[LAK on r2SCAN geometries] InGaZnO₄ in a low-density amorphous state at 5.24 g/cm³, O atom (bonded to 1 In, 1 Ga and 1 Zn; 3.11 Å from the defect) at an O vacancy holding one H (charge -1; as H on metal; the missing O was bonded to 2 Ga and 1 Zn; nearest metals Ga at 1.8 Å, Ga at 1.9 Å, Zn at 2.4 Å, Zn at 3.1 Å and Zn at 3.3 Å) (remark: such values missed their lab check; a learned potential made the glass; metals trap two of the electrons, and in HSE06 such forms are almost never as stable as charge +1): quadrupole coupling C_Q of ¹⁷O = 4.63 MHz